Calculated properties

## Al3Hf (I4/mmm, tetragonal), freestanding 2.35 nm thick membrane with (112) surface orientation, made, D022 structure, 10 atomic layers, 300 K, current along [1-10]
PBEsol on rescaled r2SCAN geometries results
remark: not checked against measurements
ballistic conductance per width G/W at -0.2 eV relative to the Fermi level: 9.24 G₀/nm
ballistic conductance per width G/W at -0.1 eV relative to the Fermi level: 8.98 G₀/nm
ballistic conductance per width G/W at +0.1 eV relative to the Fermi level: 8.37 G₀/nm
ballistic conductance per width G/W at +0.2 eV relative to the Fermi level: 8.17 G₀/nm

## Ru2Al3 (I4/mmm, tetragonal), freestanding 2.86 nm thick membrane with (001) surface orientation, made, 20 atomic layers, both faces Al-terminated and cut 1.26 Å above the next Ru layer, 300 K, current along [010]
DFT-r2SCAN results
remark: not checked against measurements
ballistic conductance per width G/W at -0.2 eV relative to the Fermi level: 20.2 G₀/nm
ballistic conductance per width G/W at -0.1 eV relative to the Fermi level: 18.8 G₀/nm
ballistic conductance per width G/W at +0.1 eV relative to the Fermi level: 16.9 G₀/nm
ballistic conductance per width G/W at +0.2 eV relative to the Fermi level: 16.0 G₀/nm

## TiSi (titanium monosilicide) (Pnma, orthorhombic), freestanding 1.95 nm thick membrane with (100) surface orientation, made, 24 atomic layers, both faces Ti-terminated and cut 0.86 Å above the next Si layer, 300 K, current along [001]
PBEsol on rescaled r2SCAN geometries results
remark: not checked against measurements; very sensitive to the Fermi level
ballistic conductance normalised to width: 4.99 G₀/nm
ballistic conductance per unit area: 0.199 ×10¹⁵ S/m²
Sharvin conductance per unit area relative to the bulk value: 0.810
(σ/τ)/(σ/τ)_bulk at equal constant τ: 0.468

## Al3Zr (zirconium trialuminide) (I4/mmm, tetragonal), freestanding 1.27 nm thick membrane with (110) surface orientation, made, D023 structure, 9 atomic layers, both faces Al-terminated, 300 K, current along [1-10]
DFT-r2SCAN results
remark: not checked against measurements
ballistic conductance normalised to width: 4.03 G₀/nm
ballistic conductance per unit area: 0.246 ×10¹⁵ S/m²
Sharvin conductance per unit area relative to the bulk value: 0.572
(σ/τ)/(σ/τ)_bulk at equal constant τ: 0.327

## Cu3Al (Pmmn), free-standing 0.64 nm thick (010) film, with the a axis shorter than b, 5 atomic layers, both faces Al/Cu-terminated, 300 K, current along [001]
RPBE on rescaled r2SCAN geometries results
remark: not checked against measurements
ballistic conductance normalised to width: 7.74 G₀/nm
ballistic conductance per unit area: 0.913 ×10¹⁵ S/m²
Sharvin conductance per unit area relative to the bulk value: 0.975
(σ/τ)/(σ/τ)_bulk at equal constant τ: 0.854

## NbSi2 (niobium disilicide) (P6222, hexagonal), freestanding 1.1 nm thick membrane with (0001) surface orientation, made, 5 atomic layers, 300 K, current along [11-20]
PBEsol + non-self-consistent spin-orbit coupling on rescaled r2SCAN geometries results
remark: not checked against measurements
ballistic conductance per width G/W at -0.2 eV relative to the Fermi level: 7.30 G₀/nm
ballistic conductance per width G/W at -0.1 eV relative to the Fermi level: 7.58 G₀/nm
ballistic conductance per width G/W at +0.1 eV relative to the Fermi level: 6.89 G₀/nm
ballistic conductance per width G/W at +0.2 eV relative to the Fermi level: 6.82 G₀/nm

## TaSi2 (tantalum disilicide) (P6222, hexagonal), freestanding 0.66 nm thick membrane with (0001) surface orientation, made, 3 atomic layers, 300 K, current along [11-20]
RPBE on rescaled r2SCAN geometries results
remark: not checked against measurements
ballistic conductance normalised to width: 6.51 G₀/nm
ballistic conductance per unit area: 0.762 ×10¹⁵ S/m²
Sharvin conductance per unit area relative to the bulk value: 2.06
(σ/τ)/(σ/τ)_bulk at equal constant τ: 1.74

## Ta2Si (ditantalum silicide) (I4/mcm, tetragonal), freestanding 0.39 nm thick membrane with (101) surface orientation, made, 6 atomic layers, both faces Ta-terminated and cut 0.34 Å above the next Si layer, 300 K, current along [1-1-1]
RPBE on rescaled r2SCAN geometries results
remark: not checked against measurements
ballistic conductance per width G/W at -0.2 eV relative to the Fermi level: 3.40 G₀/nm
ballistic conductance per width G/W at -0.1 eV relative to the Fermi level: 2.84 G₀/nm
ballistic conductance per width G/W at +0.1 eV relative to the Fermi level: 2.00 G₀/nm
ballistic conductance per width G/W at +0.2 eV relative to the Fermi level: 1.92 G₀/nm

## NbP (niobium phosphide) (I41md, tetragonal), freestanding 1.09 nm thick membrane with (112) surface orientation, made, 10 atomic layers, unlike faces with the top one Nb-terminated, with 3.4 F atoms/nm² adsorbed in an ordered layer on the top face, 300 K, current along [1-10]
PBEsol on rescaled r2SCAN geometries results
remark: not checked against measurements; functionals differ widely on its moments
ballistic conductance per width G/W at -0.2 eV relative to the Fermi level: 1.84 G₀/nm
ballistic conductance per width G/W at -0.1 eV relative to the Fermi level: 2.40 G₀/nm
ballistic conductance per width G/W at +0.1 eV relative to the Fermi level: 3.71 G₀/nm
ballistic conductance per width G/W at +0.2 eV relative to the Fermi level: 3.98 G₀/nm

## PdSi (palladium monosilicide) (Pnma, orthorhombic), freestanding 0.86 nm thick membrane with (010) surface orientation, made, 5 atomic layers, 300 K, current along [100]
DFT-r2SCAN results
remark: not checked against measurements
ballistic conductance normalised to width: 5.58 G₀/nm
ballistic conductance per unit area: 0.501 ×10¹⁵ S/m²
Sharvin conductance per unit area relative to the bulk value: 0.828
(σ/τ)/(σ/τ)_bulk at equal constant τ: 0.407

## Ru (ruthenium) (P63/mmc, hexagonal), freestanding 1.17 nm thick membrane with (10-10) surface orientation, made, 10 atomic layers, both faces Ru-terminated and cut 0.78 Å above the next layer, with 8.7 Cl atoms/nm² adsorbed in an ordered layer on the top face, 300 K, current along [1-210]
DFT-r2SCAN results
remark: not checked against measurements; magnetic here, unlike the bulk, perhaps spuriously; functionals differ widely on its moments; the adsorbed atoms are so close that they probably repel and overlap
ballistic conductance normalised to width: 18.7 G₀/nm
ballistic conductance per unit area: 1.23 ×10¹⁵ S/m²
Sharvin conductance per unit area relative to the bulk value: 0.846
(σ/τ)/(σ/τ)_bulk at equal constant τ: 0.652
majority-spin fraction of the ballistic conductance: 46 %
ballistic conductance relative to the clean film along the same crystal direction: 0.897

## MoP (molybdenum phosphide) (P-6m2, hexagonal), freestanding 1.13 nm thick membrane with (11-20) surface orientation, made, 7 atomic layers, with 5.6 O atoms/nm² adsorbed in an ordered layer on the top face, 300 K, current along [0001]
PBEsol + non-self-consistent spin-orbit coupling on rescaled r2SCAN geometries results
remark: not checked against measurements; functionals differ widely on its moments; run without spin, though it may be magnetic
ballistic conductance per width G/W at -0.2 eV relative to the Fermi level: 7.62 G₀/nm
ballistic conductance per width G/W at -0.1 eV relative to the Fermi level: 6.73 G₀/nm
ballistic conductance per width G/W at +0.1 eV relative to the Fermi level: 7.72 G₀/nm
ballistic conductance per width G/W at +0.2 eV relative to the Fermi level: 6.79 G₀/nm

## Ni (nickel) (Fm-3m, cubic), freestanding 0.52 nm thick membrane with (100) surface orientation, made, 3 atomic layers, 300 K, current along [001]
RPBE on rescaled PBEsol geometries results
remark: not checked against measurements
ballistic conductance per width G/W at -0.2 eV relative to the Fermi level: 11.3 G₀/nm
ballistic conductance per width G/W at -0.1 eV relative to the Fermi level: 10.7 G₀/nm
ballistic conductance per width G/W at +0.1 eV relative to the Fermi level: 11.1 G₀/nm
ballistic conductance per width G/W at +0.2 eV relative to the Fermi level: 9.80 G₀/nm

## ScAl (Pm-3m, cubic), freestanding 3.1 nm thick membrane with (110) surface orientation, made, 13 atomic layers, 300 K, current along [1-10]
RPBE on rescaled r2SCAN geometries results
remark: not checked against measurements
ballistic conductance per width G/W at -0.2 eV relative to the Fermi level: 15.6 G₀/nm
ballistic conductance per width G/W at -0.1 eV relative to the Fermi level: 15.1 G₀/nm
ballistic conductance per width G/W at +0.1 eV relative to the Fermi level: 15.1 G₀/nm
ballistic conductance per width G/W at +0.2 eV relative to the Fermi level: 17.0 G₀/nm

## Al3Ir (P63/mmc), free-standing 0.21 nm thick (11-20) film, 1 atomic layer, 300 K, current along [0001]
DFT-r2SCAN results
remark: not checked against measurements; partly reconstructed from the ideal cut
ballistic conductance per width G/W at -0.2 eV relative to the Fermi level: 2.06 G₀/nm
ballistic conductance per width G/W at -0.1 eV relative to the Fermi level: 2.79 G₀/nm
ballistic conductance per width G/W at +0.1 eV relative to the Fermi level: 1.93 G₀/nm
ballistic conductance per width G/W at +0.2 eV relative to the Fermi level: 1.99 G₀/nm

## Au (gold) (Fm-3m, cubic), freestanding 1.19 nm thick membrane with (111) surface orientation, made, 5 atomic layers, with 6.8 Cl atoms/nm² adsorbed in an ordered layer on the top face, 300 K, current along [10-1]
PBEsol on rescaled r2SCAN geometries results
remark: not checked against measurements; the adsorbed atoms are so close that they probably repel and overlap
ballistic conductance per width G/W at -0.2 eV relative to the Fermi level: 10.1 G₀/nm
ballistic conductance per width G/W at -0.1 eV relative to the Fermi level: 10.5 G₀/nm
ballistic conductance per width G/W at +0.1 eV relative to the Fermi level: 10.2 G₀/nm
ballistic conductance per width G/W at +0.2 eV relative to the Fermi level: 9.96 G₀/nm

## TaN (tantalum nitride) (Fm-3m, cubic), freestanding 2.2 nm thick membrane with (100) surface orientation, made, 10 atomic layers, 300 K, current along [011]
DFT-r2SCAN results
remark: not checked against measurements
ballistic conductance per width G/W at -0.2 eV relative to the Fermi level: 32.2 G₀/nm
ballistic conductance per width G/W at -0.1 eV relative to the Fermi level: 32.1 G₀/nm
ballistic conductance per width G/W at +0.1 eV relative to the Fermi level: 30.8 G₀/nm
ballistic conductance per width G/W at +0.2 eV relative to the Fermi level: 30.3 G₀/nm

## HfN (hafnium nitride) (Fm-3m, cubic), freestanding 0.9 nm thick membrane with (100) surface orientation, made, 4 atomic layers, 300 K, current along [011]
PBEsol on rescaled r2SCAN geometries results
remark: not checked against measurements
ballistic conductance normalised to width: 12.9 G₀/nm
ballistic conductance per unit area: 1.11 ×10¹⁵ S/m²
Sharvin conductance per unit area relative to the bulk value: 0.949
(σ/τ)/(σ/τ)_bulk at equal constant τ: 0.739

## Mo2N (dimolybdenum nitride) (I41/amd, tetragonal), freestanding 0.85 nm thick membrane with (100) surface orientation, made, 4 atomic layers, 300 K, current along [010]
RPBE on rescaled r2SCAN geometries results
remark: not checked against measurements
ballistic conductance normalised to width: 6.06 G₀/nm
ballistic conductance per unit area: 0.548 ×10¹⁵ S/m²
Sharvin conductance per unit area relative to the bulk value: 0.594
(σ/τ)/(σ/τ)_bulk at equal constant τ: 0.558

## TiSi2 (Cmcm), free-standing 4.28 nm thick (010) film, 31 atomic layers, both faces Si-terminated and cut 1.99 Å above the next Ti layer, 300 K, current along [100]
PBEsol on rescaled r2SCAN geometries results
remark: not checked against measurements
ballistic conductance per width G/W at -0.2 eV relative to the Fermi level: 23.7 G₀/nm
ballistic conductance per width G/W at -0.1 eV relative to the Fermi level: 22.6 G₀/nm
ballistic conductance per width G/W at +0.1 eV relative to the Fermi level: 19.2 G₀/nm
ballistic conductance per width G/W at +0.2 eV relative to the Fermi level: 19.3 G₀/nm

## Pd2Al3 (P-3m1, trigonal), freestanding 0.21 nm thick membrane with (11-20) surface orientation, made, 1 atomic layer, 300 K, current along [1-100]
RPBE on rescaled r2SCAN geometries results
remark: not checked against measurements
ballistic conductance per width G/W at -0.2 eV relative to the Fermi level: 2.42 G₀/nm
ballistic conductance per width G/W at -0.1 eV relative to the Fermi level: 2.61 G₀/nm
ballistic conductance per width G/W at +0.1 eV relative to the Fermi level: 2.96 G₀/nm
ballistic conductance per width G/W at +0.2 eV relative to the Fermi level: 2.84 G₀/nm

## WSi2 (tungsten disilicide) (I4/mmm, tetragonal), freestanding 1.14 nm thick membrane with (110) surface orientation, made, 5 atomic layers, with 5.6 Cl atoms/nm² adsorbed in an ordered layer on the top face, 300 K, current along [1-10]
PBEsol on rescaled r2SCAN geometries results
remark: not checked against measurements
ballistic conductance normalised to width: 6.58 G₀/nm
ballistic conductance per unit area: 0.449 ×10¹⁵ S/m²
Sharvin conductance per unit area relative to the bulk value: 3.27
(σ/τ)/(σ/τ)_bulk at equal constant τ: 1.59
ballistic conductance relative to the clean film along the same crystal direction: 0.948

## Ni2Al3 (P-3m1, trigonal), freestanding 1.11 nm thick membrane with (10-10) surface orientation, made, 10 atomic layers, both faces Al-terminated, 300 K, current along [1-210]
DFT-r2SCAN results
remark: not checked against measurements
ballistic conductance per width G/W at -0.2 eV relative to the Fermi level: 6.99 G₀/nm
ballistic conductance per width G/W at -0.1 eV relative to the Fermi level: 6.30 G₀/nm
ballistic conductance per width G/W at +0.1 eV relative to the Fermi level: 6.65 G₀/nm
ballistic conductance per width G/W at +0.2 eV relative to the Fermi level: 7.06 G₀/nm

## WC (P-6m2), free-standing 3.03 nm thick (10-10) film, 24 atomic layers, unlike faces with the top one C-terminated, 300 K, current along [0001]
PBEsol + non-self-consistent spin-orbit coupling on rescaled r2SCAN geometries results
remark: not checked against measurements; functionals differ widely on its moments
ballistic conductance per width G/W at -0.2 eV relative to the Fermi level: 16.1 G₀/nm
ballistic conductance per width G/W at -0.1 eV relative to the Fermi level: 15.2 G₀/nm
ballistic conductance per width G/W at +0.1 eV relative to the Fermi level: 14.8 G₀/nm
ballistic conductance per width G/W at +0.2 eV relative to the Fermi level: 14.1 G₀/nm

## TaP (tantalum phosphide) (I41md, tetragonal), freestanding 1.14 nm thick membrane with (001) surface orientation, made, 8 atomic layers, unlike faces with the top one Ta-terminated, with 9 F atoms/nm² adsorbed in an ordered layer on the top face, 300 K, current along the more conductive in-plane <100> axis
PBEsol on rescaled r2SCAN geometries results
remark: not checked against measurements
ballistic conductance normalised to width: 7.25 G₀/nm
ballistic conductance per unit area: 0.496 ×10¹⁵ S/m²
Sharvin conductance per unit area relative to the bulk value: 9.72
(σ/τ)/(σ/τ)_bulk at equal constant τ: 8.20

## PtAl2 (platinum dialuminide) (Fm-3m, cubic), freestanding 1.67 nm thick membrane with (100) surface orientation, made, 11 atomic layers, both faces Al-terminated, 300 K, current along [011]
PBEsol + non-self-consistent spin-orbit coupling on rescaled r2SCAN geometries results
remark: not checked against measurements
ballistic conductance per width G/W at -0.2 eV relative to the Fermi level: 14.3 G₀/nm
ballistic conductance per width G/W at -0.1 eV relative to the Fermi level: 14.6 G₀/nm
ballistic conductance per width G/W at +0.1 eV relative to the Fermi level: 14.2 G₀/nm
ballistic conductance per width G/W at +0.2 eV relative to the Fermi level: 14.0 G₀/nm

## Ta2N (ditantalum nitride) (P-3m1, trigonal), freestanding 1.96 nm thick membrane with (0001) surface orientation, made, 12 atomic layers, both faces Ta-terminated and cut 1.26 Å above the next N layer, 300 K, current along [11-20]
PBEsol on rescaled r2SCAN geometries results
remark: not checked against measurements
ballistic conductance per width G/W at -0.2 eV relative to the Fermi level: 16.5 G₀/nm
ballistic conductance per width G/W at -0.1 eV relative to the Fermi level: 16.5 G₀/nm
ballistic conductance per width G/W at +0.1 eV relative to the Fermi level: 15.3 G₀/nm
ballistic conductance per width G/W at +0.2 eV relative to the Fermi level: 15.4 G₀/nm

## TaAs (I41md), free-standing 0.59 nm thick (001) film, 4 atomic layers, unlike faces with the top one Ta-terminated, with 8.4 F atoms/nm² adsorbed in an ordered layer on the top face, 300 K, current along the more conductive in-plane <100> axis
RPBE on rescaled r2SCAN geometries results
remark: not checked against measurements
ballistic conductance normalised to width: 4.43 G₀/nm
ballistic conductance per unit area: 0.580 ×10¹⁵ S/m²
Sharvin conductance per unit area relative to the bulk value: 14.3
(σ/τ)/(σ/τ)_bulk at equal constant τ: 11.4
ballistic conductance relative to the clean film along the same crystal direction: 0.943

## Al2Sc (Fd-3m, cubic), freestanding 1.96 nm thick membrane with (111) surface orientation, made, 17 atomic layers, both faces Al-terminated and cut 1.64 Å above the next Sc layer, 300 K, current along [10-1]
DFT-r2SCAN results
remark: not checked against measurements
ballistic conductance normalised to width: 10.6 G₀/nm
ballistic conductance per unit area: 0.417 ×10¹⁵ S/m²
Sharvin conductance per unit area relative to the bulk value: 0.767
(σ/τ)/(σ/τ)_bulk at equal constant τ: 0.643

## Os (osmium) (P63/mmc, hexagonal), freestanding 0.65 nm thick membrane with (0001) surface orientation, made, 3 atomic layers, with 7.7 H atoms/nm² adsorbed in an ordered layer on the top face, 300 K, current along [11-20]
PBEsol on rescaled r2SCAN geometries results
remark: not checked against measurements
ballistic conductance normalised to width: 10.4 G₀/nm
ballistic conductance per unit area: 1.25 ×10¹⁵ S/m²
Sharvin conductance per unit area relative to the bulk value: 1.05
(σ/τ)/(σ/τ)_bulk at equal constant τ: 0.775
ballistic conductance relative to the clean film along the same crystal direction: 0.827

## ZrN (zirconium nitride) (Fm-3m, cubic), freestanding 2.29 nm thick membrane with (100) surface orientation, made, 10 atomic layers, 300 K, current along [001]
DFT-r2SCAN results
remark: not checked against measurements
ballistic conductance normalised to width: 28.7 G₀/nm
ballistic conductance per unit area: 0.971 ×10¹⁵ S/m²
Sharvin conductance per unit area relative to the bulk value: 0.925
(σ/τ)/(σ/τ)_bulk at equal constant τ: 0.833

## W (Im-3m), free-standing 1.12 nm thick (110) film, 5 atomic layers, with 7 F atoms/nm² adsorbed in an ordered layer on the top face, 300 K, current along [001]
DFT-r2SCAN results
remark: not checked against measurements
ballistic conductance per width G/W at -0.2 eV relative to the Fermi level: 13.6 G₀/nm
ballistic conductance per width G/W at -0.1 eV relative to the Fermi level: 13.8 G₀/nm
ballistic conductance per width G/W at +0.1 eV relative to the Fermi level: 14.9 G₀/nm
ballistic conductance per width G/W at +0.2 eV relative to the Fermi level: 15.6 G₀/nm